According to r2SCAN, Ca$_2$Th$_4$P$_5$ (R$\bar{3}$m) has a magnetic moment per atom of 0.00 μB/atom.
According to r2SCAN+U, WMo2O6 (P-31m) has a magnetic moment per atom of 0.00 μB/atom.
At the r2SCAN level, AgZnScTe$_3$ (R3m) shows a magnetic moment per atom of 0.00 μB/atom.
At the r2SCAN+U level, Ag$_2$NiPdO$_4$ (P2/m) shows a magnetic moment per atom of 0.00 μB/atom.
At the r2SCAN+rVV10 level, GeSiB$_{23}$As$_{23}$ (P3m1) shows a magnetic moment per atom of 0.00 μB/atom.
At the r2SCAN+rVV10 level, PbSn$_2$GeTe$_4$ (R3m) shows a magnetic moment per atom of 0.00 μB/atom.
At the r2SCAN level, AlTaO$_4$ (C2/m) shows a magnetic moment per atom of 0.00 μB/atom.
At the r2SCAN+D4 level, Ti$_2$Al$_2$N (P$\bar{3}$m1) shows a magnetic moment per atom of 0.00 μB/atom.